DFT results

- hexagonal intermetallic HfBe2 in #191, (0001) surface plane: GGA-PBEsol surface energy σ 2.5 J m⁻²
- hexagonal Fe3Sn, j: 0.72, double counting: fixed, bands: r2scan, kelvin: 600: r2SCAN+DMFT at 600 K with J = 0.72 eV and a fixed double counting relative resistivity variation (assumed scattering rate 1/τ → 0.1/τ) 7 %, electronic contribution to the thermal conductivity of the paramagnetic phase at 600 K (DMFT) 11.4 W/(m·K)
- hexagonal intermetallic HfMn6Sn6 in #191, (0001) surface plane: r2SCAN meta-GGA surface energy σ 0.8 J m⁻²
- KCuSc2Se4 in Cmcm: HSE06 hybrid DFT theoretical electronic band gap 1.5 eV
- NdHfSbO6 in P312, temperature: 300, grain: 20, mass of: Hf, mass: 122.0: Boltzmann equation in r2SCAN, with Hf's mass set to 122 off-diagonal share of the phonon thermal conductivity at 300 K from r2SCAN Boltzmann transport with one atomic species assigned a different mass 2.67 %, r2SCAN BTE 4ph share of heat-carrying phonon scattering at T = 300 K with mass substitution on one element 4.1 %, phonon mean free path at 50% cumulative lattice thermal conductivity at 300 K (BTE, r2SCAN, one element's mass changed) 34.0 nm, r2SCAN phonon thermal conductivity in the a direction at 300 K from Boltzmann transport theory with one element's mass artificially altered 7.99 W/(m·K), r2SCAN lattice thermal conductivity κ_lat in the b direction at 300 K from the Boltzmann transport equation with one element's mass altered 7.99 W/(m·K), lattice thermal conductivity along the c axis at 300 K (BTE, r2SCAN, one element's mass modified) 5.91 W/(m·K)
- trigonal O8 Si3 Sn1 in #154: HSE06 hybrid DFT volume per atom 14 Å³/atom
- rhombohedral Ba3NiO4 (barium nickel oxide) in #161: r2SCAN meta-GGA volume per atom 18 Å³/atom
- clausthalite (PbSe): r2SCAN+rVV10 degree of cancellation of the positive thermal expansivity contribution by negative-γ phonon modes at T = 300 K (r2SCAN meta-GGA) 0.00 %, tensile modulus × squared mean CLTE (300 K, r2SCAN with dispersion correction) 32.0 J/(m³ K²)
- orthorhombic TaMn2B4 (tantalum manganese boride) in #71: r2SCAN meta-GGA density ρ 8.98 g/cc, energy above the lowest-energy combination of other phases -13 meV per atom, atomization energy per atom 6.17 eV/atom, total density of states (TDOS) at EF 0.24 per eV per atom
- tetragonal intermetallic HfPt8 in #139, (110) surface plane: r2SCAN+rVV10 electron work function 5.5 eV
- chalcopyrite MgGeP2: HSE06 hybrid DFT HSE06 lattice thermal conductivity in the a direction at 300 K from the phonon BTE 23.16 W/(m·K), lattice contribution to the thermal conductivity along b at 300 K (Boltzmann transport, HSE06 hybrid functional) 23.16 W/(m·K), phonon thermal conductivity along c at 300 K from Boltzmann transport calculations with the HSE06 hybrid functional 26.33 W/(m·K), HSE06 BTE mean free path Λ50 at 50% thermal conductivity accumulation at 300 K 207.8 nm, direction-averaged LTC in the isotopically pure limit at 300 K (phonon BTE at the HSE06 level) 25.56 W/(m·K), four-phonon scattering rate normalized to the total rate for heat-carrying phonons at 300 K (BTE at the HSE06 level) 6.4 %
- orthorhombic SiAs2 in #55: phonons at Γ and the response to a field (r2SCAN+rVV10) static dielectric constant εs (AMSET input) 11.0, effective POP energy 35 meV
- InSiP in Imm2: TASK theoretical min. direct gap minus Eg (TASK mGGA) 0.28 eV
- tetragonal MgHg2Cd2Te5 (magnesium mercury cadmium telluride) in #119: HSE06 hybrid DFT theoretical lowest direct bandgap 1.05 eV
- tetragonal intermetallic Ti4ZnIn3 in #123: r2SCAN meta-GGA transport spin polarization (negative if minority spins dominate) 0.00 %, ωp,min over all directions 1.47 eV, free-carrier plasma frequency along the direction where it is highest 4.13 eV, ρλ figure of merit 18.3 10⁻¹⁶ Ω m², ρ0λ along the optimal transport axis 12.9 10⁻¹⁶ Ω m², resistivity times electron mean free path along the axis where the product is largest 123.5 10⁻¹⁶ Ω m²
- monoclinic Cl1 Hg2 P3 in #15: r2SCAN+rVV10 theoretical electronic band gap 1.4 eV